When the (N_O + Va_O) complex in monoclinic zirconium(IV) oxide (P2_1/c) (charge 0, spin 1/2, on the O site with 4 Zr at a mean 2.21 Å and the O site with 3 Zr at a mean 2.09 Å, about C1 symmetry, nucleus: Zr with 5 O at 2.09 to 2.18 Å and 1 N at 2.12 Å, 4.14 Å from the atom with the most spin) is calculated with HSE06 (remark: not checked against measurements), the quadrupole coupling eQVzz/h of ⁹¹Zr is -64.1 MHz and the field-gradient asymmetry η is 0.81.
We ran PBEsol on the band of the symmetric C-H stretch of CH3 bonded to O (2 modes per cell) at the reacting site after the step O-H* + Si(nPr)(OMe)3 → O-Si(nPr)(OMe)2* + MeOH on OH-terminated amorphous SiO2 (4.1 OH nm⁻²) (A_cell = 1.5 nm²) (remark: not checked against measurements; one small patch, and a learned potential made the glass; the product may have lower forms; rough, from few k-points) and found that its infrared intensity (per cell, summed over both in-plane directions) is 52 km/mol.
We ran r²SCAN ΔSCF on r²SCAN+rVV10 geometries on a Mo atom (in Cl3Mo; bonded to 3 Cl, and to 4 W of the surface) of the adsorbed product of the step MoCl4* → MoCl3* + Cl* (earlier: MoCl5 dissociates at its bond to Cl) on clean W(110) (0.88 nm⁻² coverage) (remark: not checked against measurements; the product may have lower forms; less sure for a transition metal in a compound) and found that its core-level Mo 3d5/2 binding-energy shift (relative to Mo bonded to 6 C in gaseous hexacarbonylmolybdenum, after adding the adsorbate-free surface's work function) is -2.31 eV, its initial-state part of the Mo 3d5/2 shift (relative to Mo bonded to 6 C in gaseous hexacarbonylmolybdenum, after adding the adsorbate-free surface's work function) is 0.80 eV and its final-state (screening) part of the Mo 3d5/2 shift (relative to Mo bonded to 6 C in gaseous hexacarbonylmolybdenum, after adding the adsorbate-free surface's work function) is -3.11 eV.
We ran transition-state theory on optB88-vdW//r²SCAN+rVV10 on the reaction [C6H13S]* + HfCp(NMe2)3 → NMe2* + [C6H13S]Hf(C5H5)(NMe2)2 (HfCp(NMe2)3 = (cyclopentadienyl)tris(dimethylamido)hafnium) at a full inhibitor layer of hexanethiol (bound by HexSH + OH* → C6H13S* + H2O; 4.2 per nm²) on amorphous HfO2 with 6.7 OH per nm² (1.19 nm² cell, gas at 10 Pa) (remark: not checked against measurements; a higher saddle may lie on the way; from a constrained structure, not a true saddle; in the adsorbed product the ligand only bridges to the surface; one patch of a glass that a learned potential made; other bonds change too; with estimated vibrations) and found that its log10 of the reverse rate constant in s⁻¹ (250 °C) is 11.8.
When an As dangling bond (backed by one Al, one Ga and one In) near the interface of Al2O3 on As-terminated In0.5Ga0.5As(001) (1.0 Å into the In0.5Ga0.5As from interface 2, the lower As-terminated (001) face of In0.5Ga0.5As against Al2O3, total charge 0, reaction: As• + NH3 → As-NH2 + H) is calculated with r²SCAN + harmonic transition-state theory (remark: one path at one site in one model; the bonds that change differ from those named; the released atom ends up bonded, not free; only H's modes are counted; no tunnelling; not checked against measurements), the kinetic isotope effect on the forward rate, hydrogen over deuterium (at 125 °C) is 6.0, the kinetic isotope effect on the forward rate, hydrogen over deuterium (at 400 °C) is 2.9, the kinetic isotope effect on the reverse rate, hydrogen over deuterium (at 125 °C) is 2.3 and the kinetic isotope effect on the reverse rate, hydrogen over deuterium (at 400 °C) is 1.8.
We ran r²SCAN+rVV10 on the reaction N(surface) + 1/2 O2(g) → O(surface) + 1/2 N2(g) on initially bare TiN(100) after substitution of 8.4 N/nm² by O (A = 0.71 nm² per surface cell) (remark: not checked against measurements) and found that its mean reaction energy (from zero up to this coverage) is -1.77 eV.
When an O atom (bonded to 3 In; to 3 In and 1 Ga without the defect; 2.95 Å from the defect) at an O vacancy holding one H (charge -1; as H on metal; the missing O was bonded to 3 In; nearest metals In at 1.6 Å, In at 2.1 Å, Ga at 3.1 Å, In at 3.5 Å and In at 3.6 Å) in amorphous In-Ga mixed oxide with a molar In-to-Ga ratio of 1:1 is calculated with LAK on r²SCAN geometries (remark: such values missed their lab check; a learned potential made the glass; it may ionize in a larger cell; metals trap two of the electrons, and in HSE06 such forms are almost never as stable as charge +1), the quadrupole coupling C_Q of ¹⁷O is 4.20 MHz.
We ran ωB97X-D3(BJ) on the first-order saddle point on the gas-phase potential energy surface for H2O + cyclo[CH2SiH2CH2SiH2] → CH3SiH2CH2SiH2OH (singlet path; second reactant: a molecular model of a carbosilane ring of two Si; surface modeled: a low-k organosilicate) and found that its magnitude of the imaginary frequency is 742 cm-1 and its total Hirshfeld charge on the first reactant's atoms is 0.17 e.
When the second transition state in the aqueous oxidation of the Ge-H bond of GeH(GeH3)F-H (a cluster model of germanium) by H2O2 (3 further explicit waters, etchant at 1 mol/L, multistep oxidation; at this point: H-O forms, Ge-H breaks and O-O breaks) is calculated with ωB97M-V/SMD//B3LYP-D4 (remark: probably too high, as this functional overestimates saddles with a long O-O bond), the Ge-H Wiberg bond order (bond to the leaving group) is 0.66, the intrinsic atomic orbital charge on the central Ge is 0.83 e and the intrinsic atomic orbital charge on the leaving H is -0.04 e.
When an O atom (bonded to 2 In and 2 Zn; 2.63 Å from the defect) at interstitial H (charge -1; as H on metal; nearest metals Zn at 1.9 Å, In at 2.0 Å, In at 2.2 Å, Zn at 3.2 Å and Ga at 3.3 Å) in amorphous 5:1:6 indium-gallium-zinc oxide is calculated with LAK on r²SCAN geometries (remark: such values missed their lab check; a learned potential made the glass; usually not the lowest form at this charge), the quadrupole coupling C_Q of ¹⁷O is -3.30 MHz.
We ran HSE06 on r²SCAN geometries on an O vacancy (charge +1; the missing O was bonded to 2 In, 1 Ga and 1 Zn; nearest metals Ga at 1.8 Å, Zn at 1.9 Å, In at 2.7 Å, In at 2.8 Å and Zn at 3.3 Å) in amorphous 2:1:2 indium-gallium-zinc oxide (remark: not checked against measurements; a learned potential made the glass; this form is never the stable one in HSE06) and found that its standard deviation of the whole ESR pattern from In, Ga and H hyperfine splittings is 39.7 mT, its standard deviation of the whole ESR pattern from In, Ga and H hyperfine splittings (without the nucleus that adds most) is 10.7 mT and its participation ratio of the spin (as a share of a cell of about 160 atoms) is 0.049.
When an O atom (neighbours Zn at 2.08 Å (which has 4 O), In at 2.12 Å (5 O), In at 2.16 Å (4 O), In at 2.19 Å (6 O); 2.91 Å from the defect) at an O vacancy (charge +1; the missing O was bonded to 3 In and 1 Ga; nearest metals Ga at 1.7 Å, In at 2.2 Å, In at 2.5 Å, In at 2.9 Å and In at 3.4 Å) in amorphous In-Ga-Zn oxide (In:Ga:Zn = 3:1:1) is calculated with r2SCAN (remark: not checked against measurements; a learned potential made the glass; this form is never the stable one in HSE06), the isotropic ¹⁷O hyperfine coupling is -41.0 MHz, the principal ¹⁷O hyperfine value (smallest in size) is -30.3 MHz, the principal ¹⁷O hyperfine value (middle in size) is -30.5 MHz and the principal ¹⁷O hyperfine value (largest in size) is -62.2 MHz.